Q: What does PBEsol give for neutral V_Sn (site 2 of 3) in Sr-Zn-Sn compound Sr2Zn5Sn3 (space group P4mm) (30-atom cell, μi = μi(pure element))?
A: The defect formation energy is 1.01 eV.

Task: estimate the SOGGA11 result for a neutral Al vacancy (site 4 of 4) in GaAl4B3N8 (space group Cm) (32-atom cell, from the pure elements) (remark: doubtful: it includes the strain energy of another functional's geometry).
Answer: defect formation energy 9.53 eV

Task: estimate the r2SCAN result for neutral B_i in ordered Sc1.5In0.5HfN3 (space group Pm) (24-atom cell, μi = μi(pure element)).
Answer: defect formation energy 4.67 eV

Task: estimate the LDA result for neutral As_In (site 2 of 3) in Al3In3P2As4 (space group P3m1) (48-atom cell, μi = μi(pure element)) (remark: doubtful: it includes the strain energy of another functional's geometry).
Answer: defect formation energy 1.63 eV

Task: estimate the PBEsol result for neutral Ge_Pd in zirconium palladium germanide (Zr2PdGe2) (space group P4/mbm) (30-atom cell, μi = μi(pure element)).
Answer: defect formation energy 1.93 eV

Task: estimate the r2SCAN result for neutral V_F (next to 1 Cs and 5 Rb) in ordered Cs0.2Rb0.8F (space group C2/m) (30-atom cell, μi = μi(pure element)).
Answer: defect formation energy 6.37 eV

Task: estimate the AM05 result for a neutral P interstitial in In7N2PAs4 (space group Imm2) (28-atom cell, from the pure elements) (remark: doubtful: it includes the strain energy of another functional's geometry).
Answer: defect formation energy 0.95 eV

Q: What does SOGGA give for neutral V_Ir (next to 9 Ir and 3 Zn) in Ir-Zn compound Ir3Zn (space group P-6m2) (36-atom supercell, Ir-rich conditions) (remark: doubtful: it includes the strain energy of another functional's geometry)?
A: The defect formation energy is 2.15 eV.

Q: What does r²SCAN+SOC give for neutral In_Sc in Sc-Ru-In compound Sc3Ru2In3 (space group P31m) (24-atom cell, μi = μi(pure element))?
A: The defect formation energy is 1.31 eV.

Task: estimate the PBEsol result for neutral V_Cu in Pt-Au-Cu compound Pt4AuCu (space group P4/mmm) (24-atom cell, μi = μi(pure element)).
Answer: defect formation energy 1.62 eV

Q: What does r²SCAN+SOC give for neutral V_C (site 1 of 3) in ordered Zr0.25Ti1.75C (space group Pm) (36-atom cell, μi = μi(pure element)) (remark: doubtful: it includes the strain energy of another functional's geometry)?
A: The defect formation energy is 2.99 eV.

Task: estimate the r2SCAN result for neutral V_As in Rh6MgSiAs3 (space group P-6m2) (33-atom cell, μi = μi(pure element)).
Answer: defect formation energy 2.44 eV

Task: estimate the PBEsol result for neutral V_W in Nb-W-Cr-Mn compound NbWCrMn (space group F-43m) (32-atom cell, μi = μi(pure element)).
Answer: defect formation energy 3.91 eV

Task: estimate the OFR2 result for neutral V_In (site 3 of 7) in ordered In0.875Ga0.125Se0.5S0.5 (space group P1) (32-atom cell, μi = μi(pure element)) (remark: doubtful: it includes the strain energy of another functional's geometry).
Answer: defect formation energy 2.67 eV

Task: estimate the PBEsol result for neutral Al_i in Ba-Zn-Al compound Ba2ZnAl7 (space group P-4m2) (40-atom cell, μi = μi(pure element)) (remark: doubtful).
Answer: defect formation energy 1.34 eV

Task: estimate the OFR2 result for a neutral Nb-on-W antisite in Nb2WMo (space group P4/mmm) (32-atom cell, from the pure elements) (remark: doubtful: it includes the strain energy of another functional's geometry).
Answer: defect formation energy 0.03 eV

Q: What does PBEsol give for neutral V_Mg (next to 3 Se and 1 Te) in Hg4Mg2Se3Te3 (space group P1) (36-atom cell, μi = μi(pure element))?
A: The defect formation energy is 3.60 eV.

Task: estimate the optB88-vdW result for neutral Pd_Mg (next to 2 Ca, 9 Mg and 1 Pd) in Ca-Mg-Pd compound CaMg11Pd (space group P-1) (26-atom cell, μi = μi(pure element)) (remark: doubtful: it includes the strain energy of another functional's geometry).
Answer: defect formation energy -1.41 eV

Task: estimate the HSE06 result for neutral V_Te in ordered La2AsTe0.5S0.5 (space group Imma) (32-atom cell, μi = μi(pure element)) (remark: doubtful: it includes the strain energy of another functional's geometry).
Answer: defect formation energy 4.09 eV

Q: What does rVV10 give for neutral Te_i in ordered MoS0.25Se1.5Te0.25 (space group P3m1) (48-atom cell, μi = μi(pure element)) (remark: doubtful: the cells may differ in a second way, such as a distortion that only some of them made, so their differences needn't come from the stated change)?
A: The defect formation energy is 2.92 eV.

Q: What does TM give for neutral V_Hf (site 2 of 2) in Hf-Ta-Fe compound Hf3TaFe4 (space group P4/mmm) (32-atom cell, μi = μi(pure element)) (remark: doubtful: it includes the strain energy of another functional's geometry)?
A: The defect formation energy is 4.72 eV.

Q: What does SevenNet-l3i5 (machine-learned potential) give for neutral V_F in rorisite (CaFCl) (48-atom cell, μi = μi(pure element))?
A: The defect formation energy is 5.28 eV.

Task: estimate the r2SCAN result for neutral V_Cl (site 2 of 2) in sodium lithium scandium chloride (Na2LiScCl6) (space group R3) (40-atom cell, μi = μi(pure element)).
Answer: defect formation energy 4.39 eV

Task: estimate the MACE-MPA-0 (machine-learned potential) result for neutral V_Ir (site 4 of 4) in Nb-Ir-Rh compound Nb2Ir9Rh (space group P4/mmm) (48-atom cell, μi = μi(pure element)).
Answer: defect formation energy 2.28 eV